Calculations on Y4PdZn (space group F-43m) with G0W0 from r2SCAN yield an inelastic lifetime τ of 2 eV electrons in the G0W0 approximation of 3.55 fs, a G0W0 electron inelastic scattering length at 2 eV of 0.4 nm, a G0W0 electron inelastic scattering length at 5 eV of 0.1 nm, an inelastic lifetime τ of 2 eV holes in the G0W0 approximation of 2.0 fs and an inelastic mean free path (IMFP) of 2 eV holes from G₀W₀ of 0.5 nm.
With G0W0 from r2SCAN, we obtain for tetragonal Li4Ag4Sn (space group I4/mmm) an inelastic lifetime τ of 2 eV electrons in the G0W0 approximation of 7.2 fs, a G0W0 electron inelastic scattering length at 2 eV of 6.5 nm, a G0W0 electron inelastic scattering length at 5 eV of 2.05 nm, an inelastic lifetime τ of 2 eV holes in the G0W0 approximation of 6.1 fs and an inelastic mean free path (IMFP) of 2 eV holes from G₀W₀ of 3.9 nm.
Calculations on L10 TiGa with G0W0 from r2SCAN yield an inelastic lifetime τ of 2 eV electrons in the G0W0 approximation of 4.2 fs, a G0W0 electron inelastic scattering length at 2 eV of 1.5 nm, a G0W0 electron inelastic scattering length at 5 eV of 0.84 nm, an inelastic lifetime τ of 2 eV holes in the G0W0 approximation of 5.3 fs and an inelastic mean free path (IMFP) of 2 eV holes from G₀W₀ of 2.7 nm.
Calculations on orthorhombic CaIrIn4 (space group Pmma) with G0W0 from r2SCAN yield an inelastic lifetime τ of 2 eV electrons in the G0W0 approximation of 15.2 fs, a G0W0 electron inelastic scattering length at 2 eV of 7.4 nm, a G0W0 electron inelastic scattering length at 5 eV of 1.0 nm, an inelastic lifetime τ of 2 eV holes in the G0W0 approximation of 9.0 fs and an inelastic mean free path (IMFP) of 2 eV holes from G₀W₀ of 2.2 nm.
Calculations on monoclinic Mg6Cd3In (space group P21/m) with G0W0 from r2SCAN yield an inelastic lifetime τ of 2 eV electrons in the G0W0 approximation of 10.2 fs, a G0W0 electron inelastic scattering length at 2 eV of 9.7 nm, a G0W0 electron inelastic scattering length at 5 eV of 1.8 nm, an inelastic lifetime τ of 2 eV holes in the G0W0 approximation of 8.5 fs and an inelastic mean free path (IMFP) of 2 eV holes from G₀W₀ of 7.9 nm.
With G0W0 from r2SCAN, we obtain for MoP (space group P-6m2) an inelastic lifetime τ of 2 eV electrons in the G0W0 approximation of 9.3 fs, a G0W0 electron inelastic scattering length at 2 eV of 3.5 nm, a G0W0 electron inelastic scattering length at 5 eV of 1.3 nm, an inelastic lifetime τ of 2 eV holes in the G0W0 approximation of 9.2 fs and an inelastic mean free path (IMFP) of 2 eV holes from G₀W₀ of 2.9 nm.
With G0W0 from r2SCAN, we obtain for rhombohedral AlB (space group R3m) an inelastic lifetime τ of 2 eV electrons in the G0W0 approximation of 10.2 fs, a G0W0 electron inelastic scattering length at 2 eV of 13.4 nm, a G0W0 electron inelastic scattering length at 5 eV of 2.8 nm, an inelastic lifetime τ of 2 eV holes in the G0W0 approximation of 12.5 fs and an inelastic mean free path (IMFP) of 2 eV holes from G₀W₀ of 13.2 nm.
With G0W0 from r2SCAN, we obtain for orthorhombic Ta4SiC2 (space group Cmcm) an inelastic lifetime τ of 2 eV electrons in the G0W0 approximation of 10.2 fs, a G0W0 electron inelastic scattering length at 2 eV of 3.7 nm, a G0W0 electron inelastic scattering length at 5 eV of 0.7 nm, an inelastic lifetime τ of 2 eV holes in the G0W0 approximation of 10.4 fs and an inelastic mean free path (IMFP) of 2 eV holes from G₀W₀ of 3.3 nm.
Calculations on orthorhombic Ca4GaSn3 (space group Pmm2) with G0W0 from r2SCAN yield an inelastic lifetime τ of 2 eV electrons in the G0W0 approximation of 5.3 fs, a G0W0 electron inelastic scattering length at 2 eV of 2.3 nm, a G0W0 electron inelastic scattering length at 5 eV of 0.4 nm, an inelastic lifetime τ of 2 eV holes in the G0W0 approximation of 3.5 fs and an inelastic mean free path (IMFP) of 2 eV holes from G₀W₀ of 1.3 nm.
With G0W0 from r2SCAN, we obtain for hexagonal YPt2Sn (space group P63/mmc) an inelastic lifetime τ of 2 eV electrons in the G0W0 approximation of 9.4 fs, a G0W0 electron inelastic scattering length at 2 eV of 5.6 nm, a G0W0 electron inelastic scattering length at 5 eV of 1.1 nm, an inelastic lifetime τ of 2 eV holes in the G0W0 approximation of 8.7 fs and an inelastic mean free path (IMFP) of 2 eV holes from G₀W₀ of 2.2 nm.
With G0W0 from r2SCAN, we obtain for tetragonal Nb5Ge3 an inelastic lifetime τ of 2 eV electrons in the G0W0 approximation of 7.5 fs, a G0W0 electron inelastic scattering length at 2 eV of 2.0 nm, a G0W0 electron inelastic scattering length at 5 eV of 0.5 nm, an inelastic lifetime τ of 2 eV holes in the G0W0 approximation of 6.4 fs and an inelastic mean free path (IMFP) of 2 eV holes from G₀W₀ of 1.02 nm.
With G0W0 from r2SCAN, we obtain for cubic Ca3Sn (space group Pm-3m) an inelastic lifetime τ of 2 eV electrons in the G0W0 approximation of 8.4 fs, a G0W0 electron inelastic scattering length at 2 eV of 2.3 nm, a G0W0 electron inelastic scattering length at 5 eV of 0.38 nm, an inelastic lifetime τ of 2 eV holes in the G0W0 approximation of 3.1 fs and an inelastic mean free path (IMFP) of 2 eV holes from G₀W₀ of 1.3 nm.
With G0W0 from r2SCAN, we obtain for LiSrIn4 (space group Cmcm) (start: r²SCAN) an inelastic lifetime τ of 2 eV electrons in the G0W0 approximation of 9.52 fs, a G0W0 electron inelastic scattering length at 2 eV of 6.4 nm, an inelastic lifetime τ of 2 eV holes in the G0W0 approximation of 5.2 fs, an inelastic mean free path (IMFP) of 2 eV holes from G₀W₀ of 3.4 nm and a G0W0 electron inelastic scattering length at 5 eV of 1.0 nm.
Calculations on L21 ScCu2Al with G0W0 from r2SCAN yield an inelastic lifetime τ of 2 eV electrons in the G0W0 approximation of 11.2 fs, a G0W0 electron inelastic scattering length at 2 eV of 4.5 nm, a G0W0 electron inelastic scattering length at 5 eV of 0.9 nm, an inelastic lifetime τ of 2 eV holes in the G0W0 approximation of 6.2 fs and an inelastic mean free path (IMFP) of 2 eV holes from G₀W₀ of 3.3 nm.
With G0W0 from r2SCAN, we obtain for orthorhombic AgAsSe (space group Pnma) an inelastic lifetime τ of 2 eV electrons in the G0W0 approximation of 7.6 fs, a G0W0 electron inelastic scattering length at 2 eV of 2.2 nm, a G0W0 electron inelastic scattering length at 5 eV of 1.1 nm, an inelastic lifetime τ of 2 eV holes in the G0W0 approximation of 5.7 fs and an inelastic mean free path (IMFP) of 2 eV holes from G₀W₀ of 2.1 nm.
Calculations on tetragonal LiAcBi (space group P4/nmm) (start: r²SCAN) with G0W0 from r2SCAN yield an inelastic lifetime τ of 2 eV electrons in the G0W0 approximation of 5.3 fs, a G0W0 electron inelastic scattering length at 2 eV of 2.5 nm, an inelastic lifetime τ of 2 eV holes in the G0W0 approximation of 14.2 fs, an inelastic mean free path (IMFP) of 2 eV holes from G₀W₀ of 3.9 nm and a G0W0 electron inelastic scattering length at 5 eV of 0.5 nm.
Calculations on spinel CuRh2S4 (space group Fd-3m) with G0W0 from r2SCAN yield an inelastic lifetime τ of 2 eV electrons in the G0W0 approximation of 5.1 fs, a G0W0 electron inelastic scattering length at 2 eV of 1.8 nm, a G0W0 electron inelastic scattering length at 5 eV of 2.69 nm, an inelastic lifetime τ of 2 eV holes in the G0W0 approximation of 2.1 fs and an inelastic mean free path (IMFP) of 2 eV holes from G₀W₀ of 0.3 nm.
With G0W0 from r2SCAN, we obtain for hexagonal MgVB4 (space group P6/mmm) an inelastic lifetime τ of 2 eV electrons in the G0W0 approximation of 5.0 fs, a G0W0 electron inelastic scattering length at 2 eV of 1.3 nm, a G0W0 electron inelastic scattering length at 5 eV of 0.9 nm, an inelastic lifetime τ of 2 eV holes in the G0W0 approximation of 9.4 fs and an inelastic mean free path (IMFP) of 2 eV holes from G₀W₀ of 3.9 nm.
With G0W0 from r2SCAN, we obtain for monoclinic LiMg3Ga3 (space group C2/m) (start: r²SCAN) an inelastic lifetime τ of 2 eV electrons in the G0W0 approximation of 8.6 fs, a G0W0 electron inelastic scattering length at 2 eV of 7.2 nm, an inelastic lifetime τ of 2 eV holes in the G0W0 approximation of 6.7 fs, an inelastic mean free path (IMFP) of 2 eV holes from G₀W₀ of 4.5 nm and a G0W0 electron inelastic scattering length at 5 eV of 1.8 nm.
With G0W0 from r2SCAN, we obtain for L12 ScIr3 an inelastic lifetime τ of 2 eV electrons in the G0W0 approximation of 5.0 fs, a G0W0 electron inelastic scattering length at 2 eV of 2.3 nm, a G0W0 electron inelastic scattering length at 5 eV of 1.5 nm, an inelastic lifetime τ of 2 eV holes in the G0W0 approximation of 3.4 fs and an inelastic mean free path (IMFP) of 2 eV holes from G₀W₀ of 1.3 nm.
With G0W0 from r2SCAN, we obtain for hexagonal Ta5Si3N (space group P63/mcm) an inelastic lifetime τ of 2 eV electrons in the G0W0 approximation of 8.9 fs, a G0W0 electron inelastic scattering length at 2 eV of 3.2 nm, a G0W0 electron inelastic scattering length at 5 eV of 0.6 nm, an inelastic lifetime τ of 2 eV holes in the G0W0 approximation of 10.2 fs and an inelastic mean free path (IMFP) of 2 eV holes from G₀W₀ of 3.0 nm.
With G0W0 from r2SCAN, we obtain for Ca3Pd2 (space group I4/mmm) an inelastic lifetime τ of 2 eV electrons in the G0W0 approximation of 4.8 fs, a G0W0 electron inelastic scattering length at 2 eV of 1.8 nm, a G0W0 electron inelastic scattering length at 5 eV of 0.4 nm, an inelastic lifetime τ of 2 eV holes in the G0W0 approximation of 8.0 fs and an inelastic mean free path (IMFP) of 2 eV holes from G₀W₀ of 2.7 nm.
Calculations on orthorhombic Ca6MgAg2 (space group Immm) with G0W0 from r2SCAN yield an inelastic lifetime τ of 2 eV electrons in the G0W0 approximation of 3.6 fs, a G0W0 electron inelastic scattering length at 2 eV of 0.5 nm, a G0W0 electron inelastic scattering length at 5 eV of 0.1 nm, an inelastic lifetime τ of 2 eV holes in the G0W0 approximation of 2.0 fs and an inelastic mean free path (IMFP) of 2 eV holes from G₀W₀ of 0.8 nm.
Calculations on hexagonal Zr2V3Ni (space group P63/mmc) with G0W0 from r2SCAN yield an inelastic lifetime τ of 2 eV electrons in the G0W0 approximation of 4.7 fs, a G0W0 electron inelastic scattering length at 2 eV of 0.6 nm, a G0W0 electron inelastic scattering length at 5 eV of 0.3 nm, an inelastic lifetime τ of 2 eV holes in the G0W0 approximation of 4.1 fs and an inelastic mean free path (IMFP) of 2 eV holes from G₀W₀ of 0.5 nm.